| Crystal | Space group | Case | Theory | Remark | Result |
|---|---|---|---|---|---|
| Nb2WMo | P4/mmm, #123 | - | DFT (LDA) | - | electronic DOS in a window of about ±0.2 eV centered on the Fermi energy 0.589 states/eV per atom; Fermi-surface average of v_F 7.498 10⁵ m/s |
| Hf5Al11 | P4mm | neutral H interstitial, 32-atom cell | DFT-r2SCAN | - | electronic DOS in a window of about ±0.4 eV centered on the Fermi energy 0.324 states/eV per atom |
| MnAuAg | I4mm | (110) surface, 4.7 Å film | PET-OMat-S (machine-learned potential) | - | E_surf 0.9 J/m² |
| Ba3Al2Ge4 | C2/m, #12 | (010) slab, 8.7 Å thick | DFT-r2SCAN | - | WF 3.1 eV |
| YNbO4 | I4_1/amd, #141 | - | DFT-r2SCAN | - | m_h* (harmonic average over directions) 1.539 m0 |
| V2Co2Zn | P4/mbm, #127 | (101) slab, 9.9 Å thick | DFT-PBEsol | - | E_surf 2.8 J/m² |
| Mg3Gd | Fm-3m, #225 | (110) slab, 7.7 Å thick | optB86b-vdW+U+SOC | not the ground state | largest single-site spin moment (m_max) 7.053 μB; maximum absolute local orbital moment 0.019 μB |
| Pt3Ag5 | P4/mmm, #123 | (110) slab, 4.0 Å thick | DFT-r2SCAN | - | E_surf 1.4 J/m² |
| Zr2Ti2N3 | C2/m, #12 | (001) slab, 15.3 Å thick | DFT-PBEsol | - | electronic DOS in a window of about ±0.2 eV centered on the Fermi energy 0.624 states/eV per atom |
| Li2PtO3 | C2/m | - | SevenNet-0+D3(BJ) (machine-learned potential) | without LO-TO splitting | highest-frequency Γ mode without LO–TO splitting 569 cm^-1 |
| LaIrGa3 | I4mm, #107 | (100) slab, 6.4 Å thick | DFT-r2SCAN | doubtful | electronic DOS in a window of about ±0.2 eV centered on the Fermi energy 0.646 states/eV per atom |
| TaWSi | Pnma, #62 | niobium substitutional on tantalum, substituted fraction x = 1/8 | DFT-HSE06 | - | electronic DOS in a window of about ±0.4 eV centered on the Fermi energy 0.482 states/eV per atom |